First-principles data

[LAK on r2SCAN geometries] glassy InGaZnO4, O atom (bonded to 1 In, 1 Ga and 2 Zn; 2.55 Å from the defect) at an O vacancy (charge +2; the missing O was bonded to 2 In and 2 Zn; nearest metals Zn at 2.0 Å, In at 2.2 Å, In at 2.5 Å, Zn at 2.6 Å and Ga at 3.1 Å) (remark: such values missed their lab check; a learned potential made the glass; includes a lasting rearrangement of the glass): ¹⁷O quadrupole coupling constant (C_Q) = 1.38 MHz